CH<sub>2</sub>* → CH* + H* on Hf/N-terminated HfN(100) by r²SCAN+rVV10//rev-vdW-DF2 (remark: the same calculation in rev-vdW-DF2 missed its lab check; the program warned about an electronic state) => activation barrier from the adsorbed reactant 1.83 eV
loss of one H atom from adsorbed CH<sub>2</sub>CHCHCH<sub>2</sub>O to the Ru(10-11) surface, leaving CH<sub>2</sub>CHCCH<sub>2</sub>O* and H* by optB88-vdW//rev-vdW-DF2 (remark: the same calculation in rev-vdW-DF2 missed its lab check) => activation barrier from the adsorbed reactant 0.19 eV
reaction Rh(C2H4)2(Cp)* → Rh(cyclo[CCHCHCHCH])(C2H4)2* + H* on Rh(211) by optB88-vdW//rev-vdW-DF2 (remark: the same calculation in rev-vdW-DF2 missed its lab check; the barrier may be far too high, as the path may not begin at the reactant's lowest pose; only an estimate, as no saddle converged) => activation barrier from the adsorbed reactant 0.55 eV, energy of the transition state relative to the gas-phase reactant -2.35 eV
elementary step W(CH<sub>3</sub>)<sub>2</sub>* + * → W(CH<sub>3</sub>)* + CH<sub>3</sub>* on W(110) by RPBE//rev-vdW-DF2 => activation barrier from the adsorbed reactant 0.80 eV
the reaction Mo(CH2CHCHCH2)3* → Mo(CH2CHCHCH2)2(CH2CHCCH2)* + H* on Mo(110) by RPBE//rev-vdW-DF2 => activation barrier from the adsorbed reactant 0.52 eV, energy of the transition state relative to the gas-phase reactant -2.43 eV
the reaction Ir(EtCp)(cod)* → Ir(cod)* + (EtCp)* on Ir(111) precovered with 0.6 (EtCp) per nm², 1.61 nm² cell, cod: 1,5-cyclooctadiene by rev-vdW-DF2 (remark: this method missed its lab check on clean surfaces' barriers; a lower path, on which other bonds change too, may exist; the saddle is mainly another motion than the bond's breaking) => activation barrier from the adsorbed reactant 1.19 eV
NiI<sub>2</sub>* → NiI* + I* on Ni/Si-terminated NiSi(111) by RPBE//rev-vdW-DF2 => activation barrier from the adsorbed reactant 0.05 eV
Rh(C<sub>2</sub>H<sub>5</sub>)F* → Rh(C<sub>2</sub>H<sub>5</sub>)* + F* on Al/Rh-terminated RhAl(110) by rev-vdW-DF2 (remark: this method missed its lab check) => activation barrier from the adsorbed reactant 0.16 eV